DFT results

(110)-oriented TiRhAs surface (No. 216), 10.3 Å thin film; N12-SX; ionization energy 4.19 eV
CaInB2O6 (No. 148), substitutional Ga impurity at the In site, 1/4 substitution; MS0; density of states within about 0.4 eV of the Fermi level 0.438 states/eV per atom
(11-20)-oriented YNi4ZnSn2 surface (No. 166), 6.3 Å thin film; LDA (remark: doubtful); density of states within about 0.2 eV of the Fermi level 0.612 states/eV per atom
In5Te2SeS2 (No. 12), neutral Se antisite on the Te site, cell size N_atoms = 30; HSE06; density of states within about 0.4 eV of the Fermi level 0.315 states/eV per atom
Au3Ag2Zn2 (No. 12); r²SCAN; lattice constant a 9.007 Å; lattice constant b 4.050 Å; lattice constant c 6.449 Å
InGa3AsPSb2 (No. 24); vdW-DF3-opt2 (remark: doubtful: it includes the strain energy of another functional's geometry); formation energy -0.17 eV per atom
(10-10)-oriented Y3NiZn2Al3 surface (No. 189), 12.0 Å thin film; PBEsol; work function 3.09 eV
Al4PAs3 (P3m1), (11-20) surface, 7.9 Å film; HSE06; surface energy 0.75 J/m²
Ru3Pt5Al8 (Pm-3m); LDA; energy of mixing from RuAl and PtAl in the Pm-3m structure -73.76 meV/atom
(100)-oriented Ti2Co surface (No. 140), 8.7 Å thin film; r²SCAN; mean distance to the nearest neighbour 2.362 Å; distance between the film's outermost nuclei 7.558 Å; shortest distance between two atoms 2.291 Å
(010)-oriented Mg5VO6 surface (No. 12), 13.4 Å thin film; r2SCAN+D3(BJ)-ATM; work function 3.29 eV
Ti3Ir (Fm-3m), neutral Ti vacancy (next to 8 Ti), 32-atom cell; mBEEF; density of states within about 0.4 eV of the Fermi level 1.429 states/eV per atom
(10-11)-oriented Rh3Sn4 surface (No. 166), 10.5 Å thin film; vdW-DF-cx; work function 4.14 eV
InGa2P2As (No. 156), substitutional Si impurity at the As site (site 2 of 2), 1/6 substitution; HSE06; computed widest gap near the Fermi level 1.266 eV; computed gap between filled and empty levels 0.000 eV
MgHf12Al3 (P4/mmm), neutral Mg-on-Al antisite (site 1 of 2), 32-atom cell, from the pure elements; PET-OMat-S (machine-learned potential); formation energy 1.24 eV
Cs4RhO4 (C2/m); HISS; largest spin moment on one atom 1.638 μB
(10-10)-oriented PdNi5 surface (No. 164), 6.6 Å thin film; vdW-DF2; density of states within about 0.2 eV of the Fermi level 1.616 states/eV per atom; spin polarisation near the Fermi level -77.58 %; largest spin moment on one atom 0.829 μB
SrGeS3 (No. 221); WC; volume 21.5 Å³ per atom
Ag7Al (No. 12), neutral Ag vacancy (next to 12 Ag), 32-atom supercell, Ag-rich conditions; BEEF-vdW (remark: doubtful: it includes the strain energy of another functional's geometry); formation energy 0.55 eV
HfNi4Si2 (No. 136), neutral Hf antisite on the Ni site, pure-element reservoirs, 28-atom supercell; optB88-vdW (remark: doubtful: it includes the strain energy of another functional's geometry); formation energy 1.25 eV
(110)-oriented VAlO3 surface (No. 11), 10.4 Å thin film; PBEsol (remark: not the ground state); surface energy 0.95 J/m²
Ti3Ru2Fe (No. 123); r²SCAN; formation energy -0.63 eV per atom
(010)-oriented Ag3InSn2 surface (No. 63), 8.5 Å thin film; HSEsol (remark: doubtful); work function 4.48 eV
(100)-oriented MnAg3S4 surface (No. 121), 14.0 Å thin film; r²SCAN; mean distance to the nearest neighbour 2.278 Å; distance between the film's outermost nuclei 14.50 Å; shortest distance between two atoms 2.129 Å